We ran GGA-PBEsol on scheelite SrWO4 (I41/a) and found that its highest Gamma-point phonon wavenumber of the calculated cell is 914.6 cm⁻¹.
When ordered Hf2Ni2Al0.5Ga0.5Sb (I-4, tetragonal) is calculated with r²SCAN, the highest Gamma-point phonon wavenumber of the calculated cell is 327.5 cm⁻¹ and the Hf2Ni2AlSb–Hf2Ni2GaSb mixing energy (I-42d endmembers as reference) is 0.182 meV atom⁻¹.
We ran GGA-PBEsol on BaZrAsPO8 (Cm, monoclinic) and found that its highest Gamma-point phonon wavenumber of the calculated cell is 1124 cm⁻¹.
We ran PET-MAD-S 1.6+D3(BJ) (machine-learned potential) on LaSeAt (R-3m, rhombohedral) and found that its highest Gamma-point phonon wavenumber of the calculated cell is 181.4 cm⁻¹.
When SiGeO4 (I-4) (1 + 1 superlattice) is calculated with r²SCAN, the highest Gamma-point phonon wavenumber of the calculated cell is 1030 cm⁻¹.
When Pb2Sn2S3Te (Pmmm) is calculated with r²SCAN, the highest Gamma-point phonon wavenumber of the calculated cell is 224.5 cm⁻¹.
When POF (P1) is calculated with rVV10, the highest Gamma-point phonon wavenumber of the calculated cell is 871.6 cm⁻¹.
When ZrTiSi2O8 (I-4m2) is calculated with GGA-PBEsol, the highest Gamma-point phonon wavenumber of the calculated cell is 1047 cm⁻¹ and the ZrSiO4–TiSiO4 mixing energy (I41/amd endmembers as reference) is 21.81 meV atom⁻¹.
When Sr4PbTe3Se2 (Cm, monoclinic) is calculated with GGA-PBEsol, the highest Gamma-point phonon wavenumber of the calculated cell is 150.5 cm⁻¹, the Sr4PbSe5–Sr4PbTe5 mixing energy (I4/m endmembers as reference) is 17.25 meV atom⁻¹ and the hole effective mass (harmonic mean over directions) is 0.267 m0.
We ran GGA-PBEsol on ordered GaSb0.125P0.875 (F-43m, cubic) and found that its highest Gamma-point phonon wavenumber of the calculated cell is 355.7 cm⁻¹ and its GaP–GaSb mixing energy (F-43m endmembers as reference) is 38.72 meV atom⁻¹.
We ran GGA-PBEsol on magnesium metastannate (Amm2, orthorhombic) and found that its highest Gamma-point phonon wavenumber of the calculated cell is 738.6 cm⁻¹.
We ran r²SCAN on ordered BaAcO2I0.5Br0.5 (Amm2, orthorhombic) and found that its highest Gamma-point phonon wavenumber of the calculated cell is 539.1 cm⁻¹ and its BaAcO2I–BaAcO2Br mixing energy (I4mm endmembers as reference) is 3.114 meV atom⁻¹.